{"compound": "ordered Ba0.5Ca0.5Au", "space_group": "P4/mmm, #123", "method": "r2SCAN meta-GGA", "density of states within about 0.2 eV of the Fermi level [states/eV per atom]": 0.716, "Drude plasma energy (mean over directions) [eV]": 4.795, "Drude plasma energy (in the basal plane) [eV]": 4.782, "Drude plasma energy (along c) [eV]": 4.820, "resistivity times mean free path, ρλ (mean over directions) [10⁻¹⁶ Ω m²]": 14.07, "resistivity times mean free path, ρλ (in the basal plane) [10⁻¹⁶ Ω m²]": 13.83}
{"compound": "IrFeSrSe6", "space_group": "P312, #149", "method": "r2SCAN meta-GGA", "density of states within about 0.2 eV of the Fermi level [states/eV per atom]": 0.373, "spin polarisation near the Fermi level [%]": -51.07, "largest spin moment on one atom [μB]": 3.106}